First-principles data

WAlGe [I4mm, tetragonal] by r²SCAN -> imaginary part of the interband dielectric function at 3 eV 14, imaginary part of the interband dielectric function at 5 eV 21
CsNdHgSe3 [Cmcm, orthorhombic] by r2SCAN+rVV10 -> energy offset between the first and second valence bands 0.04 eV
NaBa3Pu2O9 [P1, triclinic] by r2SCAN+U -> E_form -2.95 eV/atom
SrMg11Au [C2/m, monoclinic] by r²SCAN -> mean atoms-in-molecules (AIM) basin volume for Sr 22.5 Å3, mean atoms-in-molecules (AIM) basin volume for Mg 16.6 Å3, mean atoms-in-molecules (AIM) basin volume for Au 67.6 Å3